BaGaSbF (space group P4/nmm), (100) surface plane, 9.6-Å-thick slab by TM (remark: doubtful: it includes the strain energy of another functional's geometry) -> surface energy 0.5 J/m2